Computed values

## hexagonal Au$_5$K in P6/mmm, (11-21) facet
r2SCAN results
surface energy γ: 0.75 J/m^2

## rhombohedral ordered Sn$_{0.5}$Ge$_{0.5}$Se in R3m
r²SCAN+rVV10 results
atomic volume: 26.1 Å3/atom